DFT results

CoRhO2(OH)2 (Cm) by HSE06 => calculated smallest direct band-gap energy Eg,dir 1.90 eV